First-principles data

| Formula | Case | Method | Remark | Result |
|---|---|---|---|---|
| O vacancy with 2 of its neighboring O swapped for 2 N, near the a-Al2O3/a-InGaZnO4 interface | 1.2 Å deep in a-Al2O3, measured from interface 1 | TASK | one site in one model; a metastable level in HSE06; the defect moves or rebonds away from this site; includes a wider rearrangement of the stack; an unsure charge correction; the same calculation in HSE06 missed its lab check | Et − Ev (+3/+2), a-InGaZnO4 1.20 eV |
| missing O atom near the interface of amorphous SiO2 with amorphous InGaZnO4, atomistic model 2 | 1.7 Å deep in a-SiO2, measured from interface 1 | DFT (r2SCAN) | one site in one model; a metastable level in HSE06; a nearby site is lower; a lower state of another sort isn't counted; includes a wider rearrangement of the stack; the same calculation in HSE06 missed its lab check | Et − Ev (+1/0), a-InGaZnO4 1.09 eV |
| O-vacancy defect near the interface of an amorphous HfO2 film on amorphous InGaZnO4 | 2.4 Å from interface 1 in a-InGaZnO4, coordinated by 1 Ga, 2 In and 1 Zn | TASK | one site in one model; one charge is only metastable; the glass itself may hold the carrier; includes a wider rearrangement of the stack; not converged with the cell's size; a lower structure may be missing; the same calculation in HSE06 missed its lab check | Et − Ev (+2/+1), a-InGaZnO4 2.65 eV |